According to r2SCAN, BaSrLa4Be2O10 (P2_1) has a volume per atom of 13.7 A^3/atom. At the r2SCAN level, ScTiGaAl5 (P4/mmm) shows a calculated bandgap of 0.00 eV.